DFT (r2SCAN) predicts that Rb4KF6 (rubidium potassium fluoride) in R-3c has an electrons per atom (filled shells, Rb 4p) of 6.0, a band centre from the Fermi level (filled shells, Rb 4p) of -7.27 eV, an electrons per atom (filled shells, K 3p) of 6.0, a band centre from the Fermi level (filled shells, K 3p) of -9.73 eV, an electrons per atom (filled shells, F 2p) of 5.7 and a band centre from the Fermi level (filled shells, F 2p) of -0.67 eV.